Simulation summary

PbGeC$_2$ (P-4m2), +2% uniaxial strain parallel to [110] by PBE → volume 15.7 Å³/atom
W2MoSi6 (C2/m), -1.5% biaxial strain in the (001) plane by PET-OMAD-S (machine-learned potential) → volume 13.1 Å³/atom
TaTiO$_4$ (I-4m2) by MACE-MPA-0 (machine-learned potential) → volume 12.5 Å³/atom
ScNiF5 (Cmcm) by PBE+U → volume 14.2 Å³/atom